First-principles data

Within PET-OMat-S (machine-learned potential), ZrAgGa (space group Amm2, no. 38) is found to have a volume per atom of 18.5 Å^3/atom.
Within GGA-PBEsol, TiNb2Al9 (space group Fmmm, no. 69) (at 2.5 GPa) is found to have a lowest ω_opt(Γ) (< 0 if imaginary) of 129.4 cm-1.
ZrSe5 (space group Cmcm, no. 63) (-0.8% uniaxial strain along [001]) was studied in rVV10, where its volume per atom equals 27.0 Å^3/atom.
Mg4TiAg (space group P4/mmm, no. 123) was studied in GGA-PBEsol (remark: doubtful), where its electrical resistivity at 300 K equals 20.1 μΩ-cm.
Within DFT-LDA, Sc3ZnAl3Si2 (space group P-62m, no. 189) is found to have a D(E) averaged from about 0.2 eV below to about 0.2 eV above EF of 0.533 states/eV per atom.
Within mBJ, Al5AsSb4 (space group Imm2) is found to have a me* of 0.23 m0.
WAgPtNi (space group I-4m2, no. 119) was studied in GGA-PBEsol, where its Debye characteristic temperature from elastic data equals 302.4 K.
Within GGA-PBEsol, Y4VP2Se (space group P2/m, no. 10) is found to have a polycrystalline P-wave velocity of 4.997 km/s, a transverse sound velocity vt of the polycrystalline aggregate of 2.685 km/s and a Debye characteristic temperature from elastic data of 313.4 K.
Rb2CrF5 (space group P4/mmm, no. 123) (+4.5% biaxial strain in the (001) plane, other dimensions held) was studied in DFT-LDA, where its magnetic moment equals 0.00 μB/atom.
Within r2SCAN+D3(BJ), Cs2AuBi (space group Cmcm) (remark: doubtful) is found to have a total (electronic + ionic) dielectric constant of 11.7.
BaMgBiH (space group P3m1, no. 156) was studied in HSE, where its theoretical smallest direct gap equals 2.247 eV.
Ta2NbAsP2 (space group Amm2, no. 38) was studied in PET-MAD-S 1.6 (machine-learned potential), where its lowest ω_opt(Γ) (< 0 if imaginary) equals 134.9 cm-1.
Within r²SCAN, ScRhPdCd (space group F-43m, no. 216) (on the lattice of ScRhNiCd) (remark: without LO-TO splitting) is found to have a highest Γ-point phonon frequency of 237 cm-1.
ordered HgSe0.8Te0.2 (space group R3m, no. 160) (+2.4% uniaxial strain along [0001], other dimensions held) was studied in GGA-PBEsol (remark: without LO-TO splitting), where its highest Γ-point phonon frequency equals 166 cm-1.
Ti3Zn2Cd (space group Cmmm, no. 65) (on the lattice of Ti3Zn2Ga) was studied in r2SCAN+D3(BJ), where its magnetic moment equals 0.43 μB/atom.
ferruccite (NaBF4) (space group Cmcm) was studied in HSE06+BSE, where its binding energy of the lowest Q = 0 exciton equals 2.391 eV, its optical gap (lowest bright exciton) equals 8.812 eV and its RI at 589 nm (incl. excitons) equals 1.352. Experimentally, it has a refractive index of 1.3012 (orthorhombic, at 589 nm, middle principal value).